Task: estimate the HSE06 result for trigonal GeB39As37Te (P3).
Answer: magnetic moment 0.0 μB/atom